First-principles data

crystal  case  theory  remark  result
arsenic dangling bond with two Ga back-bond neighbors near the interface between Al2O3 and As-terminated GaAs(001)  0.7 Å into the GaAs from interface 1, the upper As-terminated (001) face of GaAs against Al2O3, total charge 0, reaction: among the atoms of As• + HF, a step that breaks As-As, O-Al and F-H and forms As-H, As-As and Al-F  DFT-HSE06  one path at one site in one model; a more direct path may be much lower; an end point may not be fully relaxed; may include a change elsewhere in the stack; not checked against measurements  activation barrier in the forward direction 0.30 eV
regular Si-N bond near the interface of Si2N2O on Si(001)  2.2 Å into the amorphous Si2N2O from interface 1, total charge 0, reaction: Si-N + H2 → Si-H + H-N  HISS  one path at one site in one model; not checked against measurements  activation barrier in the forward direction 0.90 eV; backward barrier 1.93 eV; total-energy change from initial to final state -1.03 eV